Simulation summary

Crystal; Symmetry; Theory; Result
pyrite-type PtBi2; Pa-3; WC; electronic DOS in a window of about ±0.4 eV centered on the Fermi energy 0.380 states/eV per atom
In3Ag5O4; Cm; DFT (PBEsol); mean distance d_avg of the 2 nearest atoms from the Ag site 2.066 angstrom